Calculated properties

HSE06-D3(BJ)//r²SCAN+rVV10 predicts that the reaction Hf(acac)4* → Hf vacancy + Hf(acac)4(g) at a top Hf atom (originally bonded to 6 F) on a-HfOF2 (1.39 nm^2 surface supercell) (remark: not checked against measurements; a state may be metastable; crowded by its periodic images; one site of one small amorphous model) has a desorption energy of the etch product of 3.05 eV.
B3LYP-D4/C-PCM predicts that the aqueous cleavage of the Si-N bond of SiF3-NHSiF3 (a cluster model of silicon nitride) by OH⁻ (3 further explicit waters, etchant at 1 mol/L, associative path) (remark: this method missed its lab check; ωB97M-V's Si-N barriers are far below those from measured etch rates) has a Gibbs energy rise at 25 °C (between the two points that set ωB97M-V's barrier) of 82.2 kJ/mol.
HSE06 on r²SCAN geometries gives an O atom (bonded to 2 In and 2 Zn; 3.02 Å from the defect) at an O vacancy with one H 2.6 Å away (charge -1; as H on metal; the missing O was bonded to 2 In and 2 Zn; the metals nearest to the vacant site are In at 1.6 Å, In at 1.9 Å, Zn at 2.6 Å, Zn at 2.7 Å and Zn at 2.9 Å) in amorphous mixed oxide of indium, gallium and zinc in the atomic proportions 5:1:6 (remark: such values missed their lab check; a learned potential made the glass; it may ionize in a larger cell; metals trap two of the electrons, and in HSE06 such forms are almost never as stable as charge +1) a quadrupole coupling C_Q of ¹⁷O of -2.21 MHz.
r²SCAN+rVV10 predicts that the band of the twist of SiH2 bonded to two Si (mixed with the rock of SiH3 bonded to Si; wag of SiH2 bonded to two Si; one mode per cell) at the reacting site after the step Si2H6(g) → Si2H5* + H* (at the two atoms of one dimer (bare Si and bare Si)) on (2×1) Si(001) with H termination everywhere else (supercell cross-section 2.4 nm²) (remark: not checked against measurements; the product may have lower forms) has an infrared intensity (per cell, field normal to the surface) of 5.3 km/mol.
r²SCAN-D4//ωB97X-D3(BJ) predicts that the homogeneous gas reaction in which Ni(CH2CHCH2)2 and Ga(CH3)3 swap ligands to yield Ni(CH2CHCH2)(CH3) and Ga(CH2CHCH2)(CH3)2 (remark: not checked against measurements) has a reaction enthalpy at 298 K of 158.9 kJ/mol.
binary-encounter-Bethe (BEB) theory on G0W0 levels//ωB97X-D3(BJ) gives gaseous ZrS2 (name: zirconium disulfide) (remark: not checked against measurements) a total electron-impact ionization cross section at 10 eV of 0.779 Å², a total electron-impact ionization cross section at 12 eV of 3.09 Å², a total electron-impact ionization cross section at 15 eV of 6.13 Å², a total electron-impact ionization cross section at 20 eV of 9.63 Å², a total electron-impact ionization cross section at 30 eV of 13.5 Å² and a total electron-impact ionization cross section at 50 eV of 15.3 Å².
harmonic transition-state theory on RPBE//rev-vdW-DF2 predicts that the reaction Si2Cl6* → SiCl2SiCl3* + Cl* on Si-terminated NbSi2(10-12) precovered with 6.5 CH3 per nm² (cell cross-section 1.53 nm^2) (remark: the surface itself rearranges; the layer rearranges into a higher form than its reference, and a lower one may exist; may include a further rebuilding of the surface; no saddle, and the path may rise further; may be too fast, as any rise to the separated fragments isn't counted; the reactant is unbound in this method, so this means little) has a log10 of the forward rate constant in s⁻¹ (200 °C) of -20.9, a log10 of the forward rate constant in s⁻¹ (300 °C) of -15.3 and a log10 of the forward rate constant in s⁻¹ (400 °C) of -11.3.
binary-encounter-Bethe (BEB) theory on G0W0 levels//ωB97X-D3(BJ) predicts that gaseous YS (name: yttrium monosulfide) (remark: not checked against measurements) has a total electron-impact ionization cross section at 8 eV of 0.494 Å², a total electron-impact ionization cross section at 10 eV of 2.27 Å², a total electron-impact ionization cross section at 12 eV of 4.24 Å², a total electron-impact ionization cross section at 15 eV of 6.50 Å², a total electron-impact ionization cross section at 20 eV of 8.89 Å² and a total electron-impact ionization cross section at 30 eV of 11.1 Å².
GGA-PBEsol gives the band of the symmetric O-C stretch of CH bonded to two O (mixed with the bend of CH bonded to two O; one mode per cell) at the reacting site after the step O-HfCl3* + HCOOH → O-HfCl2(O2CH)* + HCl (earlier: HfCl4 binds at O-H and loses Cl as HCl) on α-cristobalite SiO2(101) slab bearing 4.9 single silanols (≡Si-OH) per square nanometer of surface (supercell cross-section 1.6 nm²) (remark: another conformer than in r2SCAN+rVV10; the product may have lower forms) a mean length of the stretching bonds of 1.277 Å.
r²SCAN ΔSCF on r²SCAN+rVV10 geometries predicts that an N atom (in C4H12N2Ti; bonded to 2 C and Ti; one of 2 alike) of the adsorbed product of the step O-H* + O-Ti(NMe2)3* → (O)2Ti(NMe2)2* + HNMe2 (earlier: Ti(NMe2)4 binds at O-H and loses NMe2 as HNMe2) on amorphous Ta2O5 with 4.7 OH per nm² (coverage 0.79 per nm²) (remark: not checked against measurements; one small patch, and a learned potential made the glass; the surface is metastable, as it has a lower form; the product may have lower forms) has a core-level N 1s binding-energy shift (relative to N bonded to 2 C and Ti in gaseous Ti(NMe2)4) of -0.52 eV, an initial-state part of the N 1s shift (relative to N bonded to 2 C and Ti in gaseous Ti(NMe2)4) of 0.43 eV and a final-state (screening) part of the N 1s shift (relative to N bonded to 2 C and Ti in gaseous Ti(NMe2)4) of -0.95 eV.
r²SCAN molecular dynamics predicts that the recoil ejection of Cl from the surface of clean Mo(110) + 4.8 Cl/nm² (Cl atom 0.01 Å below the topmost atom, with 3 Cl-Mo bonds to the surface, 4.749 eV recoil along the outward surface normal, 0.84 nm² cell, 0 K, single trajectory) has a magnetic moment within the Cl's atomic spheres (at 10.28 fs) of 0.00 μB, a magnetic moment within the Cl's atomic spheres (at 22.4 fs) of 0.00 μB, a magnetic moment within the Cl's atomic spheres (at 36.72 fs) of 0.00 μB, a magnetic moment within the Cl's atomic spheres (at 50.86 fs) of 0.00 μB, a magnetic moment within the Cl's atomic spheres (at 71.02 fs) of 0.00 μB and a magnetic moment within the Cl's atomic spheres (at 94.45 fs) of 0.33 μB.
r²SCAN+rVV10 predicts that an F atom (bonded to S; F-S 1.57 Å; one of 2 alike) of intact adsorbed SF4 on pristine Cu(111) (surface coverage 1.14 nm⁻²) has a height above the adsorbate-free surface's top heavy atom of 3.4 Å.